DFT results

Crystal & Symmetry & System & Functional & Remark & Lowest principal value of the elastic dipole (positive if it expands the crystal) (charge 0) [eV] & Middle principal value of the elastic dipole (positive if it expands the crystal) (charge 0) [eV] & Highest principal value of the elastic dipole (positive if it expands the crystal) (charge 0) [eV] \\
\hline
wurtzite GaN & P63mc & Si on Ga's site next to interstitial F, in its lowest form at each charge & HSE06 & not checked against measurements & 1.4 & 3.0 & 3.4 \\